Computed values

PBEsol gives a neutral missing Zn atom in SrCa$_{2}$ZnN (P4/mmm, No. 123) (30-atom cell, from the pure elements) a formation enthalpy of 0.36 eV.
In the lab, Co (fcc, Fm-3m) shows a work function of 5 eV. r²SCAN gives the Co (111) surface (Fm$\bar{3}$m, No. 225) (10.0 Å film) an E$_{vac}$ − E$_{F}$ of 5.11 eV.
r²SCAN predicts that Zr$_{2}$GaN (R$\bar{3}$m, No. 166) has a density of electronic states g(E) within roughly 0.4 eV on either side of the Fermi level of 0.365 states/eV per atom, a G$_{H}$ of 83.85 GPa, an isotropic Young's modulus in the Voigt–Reuss–Hill (VRH) scheme of 212.5 GPa, an elastic stiffness c11 of 280.6 GPa, an elastic stiffness c12 of 77.94 GPa and an elastic stiffness c13 of 104.4 GPa.
HISS predicts that a Nb atom occupying a S lattice site in tavorite LiFeSO$_{4}$F (P$\bar{1}$, No. 2) (1 in 4) (remark: doubtful) has a calculated widest DOS gap near the Fermi level E$_{F}$ of 2.308 eV.
When undoped Cu2ZnGeS4 (stannite, I-42m) is measured, the band gap is 2.25 eV (300 K, direct). HSE06 predicts that B substituting for Zn in stannite Cu2ZnGeS4 (I-42m) (1 in 4) has a calculated widest DOS gap near the Fermi level E$_{F}$ of 0.286 eV and a calculated E$_{LUMO}$ − E$_{HOMO}$ of 0.000 eV.
LDA predicts that a two-dimensional (2D) nanosheet of WSnS$_{4}$ (Pmmn, No. 59) (2 layers) has an E$_{vac}$ − E$_{F}$ of 6.05 eV.
r2SCAN+rVV10 predicts that the (001) surface of NiCu8 (I4/mmm) (3.6 Å film) has an E$_{vac}$ − E$_{F}$ of 4.84 eV.
PBEsol gives SrPdZnGa (R3m) a density of electronic states g(E) within roughly 0.4 eV on either side of the Fermi level of 0.475 states/eV per atom.
r²SCAN predicts that ordered Si$_{0.5}$Ge$_{0.4}$Sn$_{0.1}$ (Cm, No. 8) has a lattice parameter a of 13.19 Å, a b-axis lattice constant of 3.983 Å and a cell length c of 9.768 Å.
HSE06 gives the NaSnF$_{2}$Br (001) surface (P2$_{1}$/m, No. 11) (7.7 Å film) a VBM depth below vacuum of 6.26 eV.
r²SCAN gives ordered Lu$_{2}$Zr$_{0.5}$Ti$_{1.5}$O$_{7}$ (R$\bar{3}$m, No. 166) (remark: doubtful: the cell and its end members may not have kept one structure) an enthalpy of mixing ΔH$_{mix}$ from the Fd$\bar{3}$m end members Lu$_{2}$Ti$_{2}$O$_{7}$ and Lu$_{2}$Zr$_{2}$O$_{7}$ of 0.889 meV per atom.
r2SCAN+SOC predicts that the Mg$_{3}$PtPd (001) surface (Cmcm, No. 63) (9.1 Å film) has a calculated band gap of 0.00 eV.